{"formula": "crystalline VW/amorphous HfSiO4 interface, with 7 O/nm² at the interface", "xc": "r2SCAN with HSE06 band edges", "remark": "a learned potential made the glass; doubtful", "hole barrier [eV]": 3.96}